Simulation summary

adsorbed SnCl4 on bare Ir(111), molecularly adsorbed at 0.98 per nm²
functional: r2SCAN+rVV10
remark: partly dissociated, with a bond stretched by over 18%; at best metastable, as a reacted form is lower in r2SCAN+rVV10
shortest interfacial Sn-Ir bond, adsorbate Sn to substrate Ir: 2.64 Å
shortest interfacial Cl-Ir bond, adsorbate Cl to substrate Ir: 2.37 Å
maximum change in Sn–Cl bond length upon adsorption: 0.590 Å